Compound & Case & Method & Remark & Ti 2p3/2 BE (vs. E$_{vac}$ of the adsorbate-free surface, one-point calibration to experiment) [eV] \\
\hline
TiO$_2$(001) (anatase, hydroxylated, terminal OH at 4.7 nm⁻²) & surface Ti atom (bonded to 5 O, and to N of the adsorbate; 1.5 Å below the adsorbate-free surface's top heavy atom) beside intact adsorbed imidazole, adsorbed at an areal density of 0.78/nm² & r2SCAN ΔSCF on r2SCAN+rVV10 geometries & the real surface's full reconstruction is left out; its calibration, in a metal, may not carry over; less sure for a transition metal in a compound & 463.48 \\